First-principles data

Calculations on ZrTa$_{2}$C$_{3}$ in P$\bar{3}$m1 with DFT (PBEsol) yield a formation energy per atom of -0.8 eV atom⁻¹.
With DFT-LDA, we obtain for rutile titania in P4$_{2}$/mnm a formation energy per atom of -3.4 eV atom⁻¹. In the lab, it shows a formation enthalpy of -218 kcal/mol (rutile, 298 K).
With DFT-LDA, we obtain for Al$_{4}$C$_{2}$Ge in R3m a cell volume per atom of 14 Å³ per atom.
With PW91, we obtain for Hf$_{5}$C$_{2}$N$_{3}$ in R$\bar{3}$m (+2.4% (0001) biaxial strain) a D(E) averaged from about 0.2 eV below to about 0.2 eV above E$_{F}$ of 0.234 states/eV per atom.
Calculations on HfSn2SiO8 in C2/m with SevenNet-0+D3(BJ) (machine-learned potential) yield a bulk modulus of 208 GPa.
Calculations on Zn5SSe3Te in Imm2 (-0.8% biaxial strain in the (001) plane) with PET-OMAD-S (machine-learned potential) yield a strain energy of 0.718 meV per atom and an avg. in-plane stress (+ = tension) of -0.633 GPa.
Calculations on InGaNSb in R3m (ε$_{biax}$ = +2% in the (0001) plane, all other strains zero) with DFT (PBEsol) yield a D(E) averaged from about 0.2 eV below to about 0.2 eV above E$_{F}$ of 0.199 states/eV per atom and an avg. in-plane stress (+ = tension) of 3.012 GPa.
Calculations on ZrTi$_{3}$Si$_{2}$Ge$_{2}$ in Pmm2 (at a pressure of 8 GPa) with DFT-LDA yield a D(E) averaged from about 0.2 eV below to about 0.2 eV above E$_{F}$ of 0.565 states/eV per atom.